Calculated properties

r²SCAN+rVV10 run on MoW2S6 in P1, #1, vanadium substituting for molybdenum, on 1 of 4 sublattice sites (remark: doubtful: it includes the strain energy of another functional's geometry) finished: substitution energy = -0.06 eV